crystal & symmetry & case & theory & remark & result & experimental value \\
\hline
BiAsO4 & I-4 & at 1 GPa & DFT-PBEsol & doubtful & cell length a 5.801 Å; c lattice constant 7.332 Å; mass per unit volume 4.683 g/cm^3; relative volume change -12.84 % & BiAsO4 (rooseveltite, monazite type, P21/c) at ambient pressure: density = 6.86 g/cm³ \\
MnBi2Te4 & - & sheet & DFT-PBE & - & cell length a 4.340 Å; nearest-neighbor distance averaged over all atoms 3.003 Å; out-of-plane distance between the outermost atoms 10.89 Å & - \\
Mn$_{3}$Co$_{5}$C$_{2}$ & P4/mbm & - & DFT-PBE & - & cell length a 8.621 Å; c lattice constant 2.740 Å & - \\
Ag$_{3}$Cd & P6$_{3}$/mmc & uniaxially strained by +2% along [11$\bar{2}$0] & DFT-PBEsol & - & cell length a 5.786 Å; c lattice constant 4.734 Å; mass per unit volume 10.40 g/cm^3; nearest-neighbor distance averaged over all atoms 2.877 Å; shortest Cd–neighbor distance in the first coordination shell 2.892 Å; distance from Cd to its farthest first-shell neighbor 2.959 Å & - \\
α-Mg$_{3}$Bi$_{2}$ & P$\bar{3}$m1 & - & DFT-PBEsol & - & cell length a 4.656 Å; c lattice constant 7.327 Å; mass per unit volume 5.925 g/cm^3; nearest-neighbor distance averaged over all atoms 2.955 Å & a = 4.675, c = 7.416 Å (α (low-temperature), La2O3 type), density = 5.94 g/cm³ (hexagonal) \\
FePtNi$_{6}$ & P4/mmm & (110)-plane biaxial strain: +0.5% & DFT-PBEsol & - & cell length a 3.552 Å; c lattice constant 7.108 Å; mass per unit volume 11.17 g/cm^3; nearest-neighbor distance averaged over all atoms 2.469 Å; shortest Ni–neighbor distance in the first coordination shell 2.459 Å; distance from Ni to its farthest first-shell neighbor 2.567 Å & - \\
NiI$_{2}$ & R$\bar{3}$m & at p = 3 GPa & rev-vdW-DF2 & - & cell length a 3.822 Å; c lattice constant 18.29 Å; mass per unit volume 6.730 g/cm^3; nearest-neighbor distance averaged over all atoms 2.672 Å & NiI2 (CdCl2 type, R-3m) at ambient pressure: a = 3.927 Å; NiI2 (hexagonal, R-3m) at ambient pressure: density = 5.83 g/cm³ \\
NaCr$_{11}$O$_{17}$ & R3m & - & PBE+U & - & cell length a 5.987 Å; c lattice constant 36.06 Å & - \\
NbW & Cmmm & at p = 12 GPa & DFT-PBE & - & cell length a 3.180 Å; lattice constant b 4.485 Å; c lattice constant 4.532 Å; mass per unit volume 14.22 g/cm^3; nearest-neighbor distance averaged over all atoms 2.749 Å; shortest Nb–neighbor distance in the first coordination shell 2.749 Å & - \\
W$_{3}$MoO$_{12}$ & I4mm & (001)-plane biaxial strain: +2.4% & DFT-PBEsol & - & cell length a 7.705 Å; c lattice constant 7.740 Å; mass per unit volume 6.067 g/cm^3; nearest-neighbor distance averaged over all atoms 1.854 Å; shortest Mo–neighbor distance in the first coordination shell 1.750 Å; distance from Mo to its farthest first-shell neighbor 1.931 Å & - \\
A15 V$_{3}$Si & - & (111)-plane biaxial strain: +0.5% & DFT-r2SCAN & - & cell length a 4.684 Å; mass per unit volume 5.845 g/cm^3; nearest-neighbor distance averaged over all atoms 2.411 Å; shortest Si–neighbor distance in the first coordination shell 2.618 Å; distance from Si to its farthest first-shell neighbor 2.619 Å; perpendicular strain ε$_{⊥}$ along the (111) normal -0.562 % & unstrained V3Si (A15, Pm-3n): a = 4.724 Å, density = 5.67 g/cm³ (fast-neutron irradiated, hydrostatic weighing) \\
W$_{3}$AlC$_{2}$ & P6$_{3}$/mmc & - & DFT (LDA) & - & cell length a 3.019 Å; c lattice constant 18.34 Å; mass per unit volume 13.83 g/cm^3; nearest-neighbor distance averaged over all atoms 2.209 Å; shortest W–neighbor distance in the first coordination shell 2.077 Å; distance from W to its farthest first-shell neighbor 2.161 Å & - \\